crystal  system  theory  remark  thermochemical threshold Eth(0 K) [eV]
dissociative ionization of gas-phase PO2(OH) by electron impact to give PO(OH)⁺ + O + 2e⁻  -  PBE0-D3(BJ)//ωB97X-D3(BJ)  not checked against measurements  15.72
dissociative attachment of a free electron to BiI3 (gas phase, products BiI2⁻ and I)  -  CCSD(T)//ωB97X-D3(BJ)  not checked against measurements  -0.77
gas-phase dissociative electron attachment e⁻ + TaF5(OMe2) → TaF4(OMe2) + F⁻  -  ωB97M-V//ωB97X-D3(BJ)  not checked against measurements  2.95
gas-phase dissociative electron attachment e⁻ + TaCl3(NEtMe) → TaCl3 + NEtMe⁻  -  ωB97M-V//ωB97X-D3(BJ)  not checked against measurements; a ground state's spin is unsure; spin-contaminated  3.16
gas-phase ion-pair formation e⁻ + HfEtCl2 → HfCl2⁻ + C2H5⁺ + e⁻  -  PBE0-D3(BJ)//ωB97X-D3(BJ)  not checked against measurements  9.82
F⁻ + SFBr⁺ ion-pair channel of gas-phase SF2Br under electron impact  -  CCSD(T)//ωB97X-D3(BJ)  not checked against measurements  8.15
gas-phase dissociative ionization e⁻ + Re(NMe2) → Re⁺ + NMe2 + 2 e⁻  -  r²SCAN-D4//ωB97X-D3(BJ)  not checked against measurements  9.75
Cl⁻ + B(CF3)Cl⁺ ion-pair channel of gas-phase B(CF3)Cl2 under electron impact  -  ωB97M-V//ωB97X-D3(BJ)  not checked against measurements  9.77
gas-phase dissociative electron attachment e⁻ + AlMe2(dmae) → AlMe(dmae) + CH3⁻  dmae: 2-dimethylaminoethoxo  ωB97M-V//ωB97X-D3(BJ)  not checked against measurements  3.79
gas-phase ion-pair formation e⁻ + CaMe2 → CaMe⁺ + CH3⁻ + e⁻  -  r²SCAN-D4//ωB97X-D3(BJ)  not checked against measurements  7.47
gas-phase dissociative electron attachment e⁻ + SiF(OMe) → SiF⁻ + OCH3  -  ωB97M-V//ωB97X-D3(BJ)  not checked against measurements  4.25
the gas-phase dissociative ionization e⁻ + InMe2(StBu) → InMe2 + StBu⁺ (rearranged) + 2 e⁻  -  B2GP-PLYP-D3(BJ)//ωB97X-D3(BJ)  not checked against measurements  9.58
dissociative electron attachment to gas-phase WF2 yielding F⁻ and WF  -  PBE0-D3(BJ)//ωB97X-D3(BJ)  not checked against measurements; a ground state's spin is unsure  2.80
the gas-phase dissociative electron attachment e⁻ + ZnH(NiPr2) → ZnH⁻ + NiPr2  -  ωB97M-V//ωB97X-D3(BJ)  not checked against measurements  2.27
gas-phase dissociative ionization e⁻ + IrCp(CO)(py) → IrCp(py)⁺ (rearranged) + CO + 2 e⁻  py: pyridine  PBE0-D3(BJ)//ωB97X-D3(BJ)  not checked against measurements  8.04
the gas-phase dissociative ionization e⁻ + GeCl2Br2 → GeClBr2 + Cl⁺ + 2 e⁻  -  r²SCAN-D4//ωB97X-D3(BJ)  not checked against measurements  16.62
dissociative electron attachment to gas-phase SF3Br yielding F⁻ and SF2Br  -  B2GP-PLYP-D3(BJ)//ωB97X-D3(BJ)  not checked against measurements  0.23
gas-phase EI fragmentation pathway WO2(OH)2 + e⁻ → WO(OH)2 + O⁺ + 2e⁻  -  r²SCAN-D4//ωB97X-D3(BJ)  not checked against measurements  21.07
F⁻ + SiCl3⁺ ion-pair channel of gas-phase SiFCl3 under electron impact  -  ωB97M-V//ωB97X-D3(BJ)  not checked against measurements  11.05
the gas-phase dissociative ionization e⁻ + ZrCl3(O2CH) → ZrCl3⁺ + O2CH + 2 e⁻  -  PBE0-D3(BJ)//ωB97X-D3(BJ)  not checked against measurements  12.88
gas-phase dissociative ionization e⁻ + n-C6H14 → CH3CH2CHCH2CH2CH3 + H⁺ + 2 e⁻  parent molecule: hexane  PBE0-D3(BJ)//ωB97X-D3(BJ)  -  17.64
dissociative ionization of gas-phase IO2 by electron impact to give IO⁺ + O + 2e⁻  -  CCSD(T)//ωB97X-D3(BJ)  not checked against measurements  12.21
gas-phase ion-pair formation e⁻ + c-C4H7F → C4H6F⁺ (SMILES F[C]1CCC1) + H⁻ + e⁻  parent molecule: fluorocyclobutane  B2GP-PLYP-D3(BJ)//ωB97X-D3(BJ)  not checked against measurements  10.68
gas-phase ion-pair formation e⁻ + SnMeEt → SnEt⁺ + CH3⁻ + e⁻  -  r²SCAN-D4//ωB97X-D3(BJ)  not checked against measurements  9.09